Computed values

InGaSb2 (space group P3m1), -1% uniaxial strain along [1-100] by PET-MAD-S 1.6+D3(BJ) (machine-learned potential) -> volume 31.3 Å³/atom
normal spinel SnZn2O4 by DFT (r2SCAN) -> volume 11.5 Å³/atom
ScInN2 (space group R-3m), +3% uniaxial strain along [1-100] by DFT (PBE) -> volume 12.5 Å³/atom
Al2Ni (space group No. 164) by MACE-MPA-0 (machine-learned potential) -> volume 13.8 Å³/atom
BiLi2SbO6 (space group No. 83), at a pressure of 3 GPa by PET-MAD-S 1.6 (machine-learned potential) -> volume 11.7 Å³/atom
CrNbWN3 (space group No. 44) by DFT (PBEsol) -> volume 9.7 Å³/atom
VAlSe4 (space group No. 82), +1.2% isotropic strain within the (001) plane by PET-OMAD-S+D3(BJ) (machine-learned potential) -> volume 23.6 Å³/atom
ilmenite-type TiZnO3 by rigid-ion Morse (force field) -> volume 10.4 Å³/atom
Ni2MnGe2 (space group No. 63), -1% isotropic strain within the (100) plane by DFT (PBE) (remark: doubtful) -> volume 13.7 Å³/atom
ZrHfN (space group No. 6) by DFT (r2SCAN) -> volume 15.7 Å³/atom
AlInAsSb (space group No. 25) by PET-OMat-S (machine-learned potential) -> volume 29.7 Å³/atom
Ge3Si5C5Sn3 (space group No. 160), +4.5% isotropic strain within the (0001) plane by PET-OMat-S (machine-learned potential) -> volume 17.8 Å³/atom